Calculated properties

surface-hydroxylated m-HfO$_{2}$($\bar{1}$11) (2.3 OH_t and 2.3 OH_br per nm²), surface O atom (bonded to H and 2 Hf, and to W of the adsorbate; donating an H bond to O; 0.5 Å below the adsorbate-free surface's top heavy atom) beside the adsorbed product of the step W(CO)6 → W(CO)5* + CO, areal coverage of 0.76 per square nanometer by r2SCAN on r2SCAN+rVV10 geometries (remark: the product may have lower forms) => net Bader charge of the oxygen atom in the ground state -1.38 e, Bader atomic charge q(O) in the core-hole final state, hole charge counted -0.86 e